GGA-PBEsol gives a (11-20)-oriented BeZn3Se4 surface in #160 (film thickness 5.8 Å) an electron affinity (EA) of 3.9 eV.

HSEsol gives a neutral Te vacancy (site 3 of 6) in Mg2Cd5STe6 in Cm (28-atom cell) a computed max. energy gap near EF of 1.612 eV and a computed energy gap between occupied and unoccupied states of 1.612 eV.